DFT results

Crystal	Space group	Functional	Remark	Result
monoclinic Ga3InAs2N2	Pm, no. 6	PET-OMAD-S (machine-learned potential)	-	isotropic aggregate VP 4.966 km/s; isotropic aggregate VS 2.574 km/s; Debye temperature from elastic constants 331.2 K
orthorhombic WTaCN	Pmn2_1, no. 31	revTPSS	doubtful: it includes the strain energy of another functional's geometry	enthalpy of formation -0.49 eV per atom